Calculated properties

Q: What does optPBE-vdW give for TaNbP2 [#25]?
A: The density of electronic states g(E) within roughly 0.2 eV on either side of the Fermi level is 0.115 states/eV per atom.

Q: What does DD-r²SCANH give for Cs4SeTe [#166]?
A: The computed band gap is 3.48 eV.

Task: estimate the Hartree-Fock result for HgZn4Se2Te3 [R3m] (+1.2% uniaxial strain along [11-20]).
Answer: V/N 30.6 Å^3/atom

Task: estimate the r2SCAN result for sodium hexafluorostannate [#162].
Answer: average ε_∞ 1.957, isotropically averaged refractive index n(λ → ∞) 1.399 and birefringence Δn (n_e − n_o) 0.002

Q: What does PET-OMAD-S (machine-learned potential) give for NbSi5C6 [#156]?
A: The C11 is 394.6 GPa, the C12 is 90.42 GPa, the C13 is 112.0 GPa, the C33 is 438.3 GPa and the C44 is -63.40 GPa.

Task: estimate the HISS result for Ba3SrSn2S8 [#5].
Answer: directionally averaged hole effective mass (harmonic mean) 0.740 m_0 and alloy formation enthalpy from the Ama2 parent compounds Sr2SnS4 and Ba2SnS4 -1.658 meV/atom

Task: estimate the r2SCAN result for YAlF6 [#225] ((001) plane strained biaxially by +1.5%).
Answer: total (electronic + ionic) dielectric constant 5.3

Q: What does PET-OMAD-S (machine-learned potential) give for Sr3CuAg2As3 [#155] ((10-10) plane strained biaxially by -1%)?
A: The V/N is 23.3 Å^3/atom.

Task: estimate the PBEsol result for LuCo2Ge2 [Fmmm].
Answer: computed band gap 0.00 eV

Q: What does B3LYP give for magnesium iron hydride [#225] (at 20 GPa)?
A: The computed direct gap E_g,dir is 4.762 eV.

Q: What does PBEsol give for aluminum arsenide [#136] (-1.2% [110] uniaxial strain)?
A: The strain energy is 0.726 meV/atom and the uniaxial stress (tension positive) is -0.790 GPa.

Q: What does evGW0@r²SCAN give for Pb2Hg4Se3S3 [#1] ((001) plane strained biaxially by +3%)?
A: The computed direct gap E_g,dir is 2.181 eV.

Task: estimate the LDA result for NaRuO3 [#167].
Answer: density of electronic states g(E) within roughly 0.2 eV on either side of the Fermi level 0.815 states/eV per atom and highest spin moment of any atom 0.288 μB

Task: estimate the HSE06 result for CuAu-ordered CuInS2 [P-4m2] (+1.5% biaxial strain in the (110) plane).
Answer: out-of-plane strain ε_⊥ for the (110) orientation -1.935 %

Task: estimate the r2SCAN result for Sc2GeS [#166].
Answer: electron-phonon resistivity at 300 K 26.0 μΩ cm

Task: estimate the r²SCAN+D3(BJ) result for Hf2ZrGeO8 [#21] (remark: doubtful: it includes the strain energy of another functional's geometry).
Answer: formation energy from the elements -3.22 eV atom⁻¹

Q: What does PET-MAD-S 1.6 (machine-learned potential) give for TiNbCN [#164]?
A: The formation energy from the elements is -1.04 eV atom⁻¹.

Q: What does PBEsol give for Ca3SeC3 [#187] (-1.5% [0001] uniaxial strain)?
A: The lowest zone-centre optic mode frequency (negative when imaginary) is 80.04 cm⁻¹.

Q: What does BEEF-vdW give for magnesium cyanamide [#166] (+2.25% [11-20]/[1-100] shear strain)?
A: The strain energy is 0.914 meV/atom and the shear stress τ is 1.129 GPa.

Q: What does HSE06+D3 give for SrZnAsI [#166] (same cell size and shape as CaZnAsI)?
A: The computed direct gap E_g,dir is 1.511 eV.

Task: estimate the r²SCAN+SOC result for SrAu2MgGe [#44].
Answer: density of electronic states g(E) within roughly 0.2 eV on either side of the Fermi level 0.446 states/eV per atom

Q: What does LC-ωPBE give for LiAg2Al3Te6 [#157]?
A: The V/N is 25.5 Å^3/atom.

Q: What does r2SCAN give for Ti2Rh [#139] ((001) plane strained biaxially by -2.4%)?
A: The average v_F is 4.717 10⁵ m/s, the strain energy is 16.98 meV/atom and the mean in-plane stress (negative in compression) is -7.421 GPa.

Q: What does r2SCAN give for Ti3In [#223]?
A: The density of electronic states g(E) within roughly 0.2 eV on either side of the Fermi level is 1.244 states/eV per atom, the shear modulus (VRH average) is 59.03 GPa, the E_Hill is 151.2 GPa, the C11 is 212.8 GPa, the C12 is 66.23 GPa and the C44 is 51.07 GPa.